When an O atom (neighbours Ga at 1.81 Å (which has 4 O), Zn at 1.86 Å (3 O), In at 2.44 Å (4 O); 3.69 Å from the defect) at an O vacancy holding one H (charge -1; as H on metal; the missing O was bonded to 2 In and 1 Ga; nearest metals Ga at 1.7 Å, In at 2.6 Å, Ga at 3.2 Å, Zn at 3.3 Å and In at 3.5 Å) in InGaZnO$_4$ (amorphous, low density, 4.75 g/cm³) is calculated with LAK ΔSCF on r²SCAN geometries (remark: not checked against measurements; a learned potential made the glass; it may ionize in a larger cell; metals trap two of the electrons, and in HSE06 such forms are almost never as stable as charge +1; without the cell's charged background, about 0.2 eV higher per unit of positive charge), the O 1s chemical shift in binding energy, referenced to the average of all O sites in the defect-free film is -0.86 eV.